Crystal	Symmetry	Case	Method	Remark	Result
lead zirconium titanium oxide (Pb₃ZrTi₂O₉)	Pmm2	small hole polaron	DFT-r2SCAN	no self-trapped carrier was found	trapping energy 0.00 eV
rubidium zinc sulfide (Rb₂Zn₃S₄)	Ibam	(010) surface plane, outermost layer Zn, subsurface 2 S	DFT-r2SCAN	-	surface energy 0.42 J/m²
barium magnesium bismuth fluoride (BaMgBiF)	P4/nmm	cobalt substitutional on magnesium	r2SCAN+rVV10 with HSE06 band edges	-	transition level above valence band (0/-1) 0.64 eV; transition level below conduction band (0/-1) 0.86 eV
tantalum zinc nitride (Ta₃Zn₂N)	P4₁32	(111) surface plane, outermost layer Zn, subsurface Ta₃N	DFT-r2SCAN	-	work function 3.99 eV